Simulation summary

r2SCAN gives Sn$_2$Sb$_2$Te$_5$ in Cm, no. 8 an atomic volume of 34.1 Å^3/atom.
PBEsol predicts that YZrCu$_2$ in Amm2, no. 38 has a softest optical mode frequency at q = 0 (negative if unstable) of 117.1 cm⁻¹.